r2SCAN predicts that Cr in an interstitial position in B3 AlP has a r_min(Cr–P), charge state q = +2 of 2.37 Å.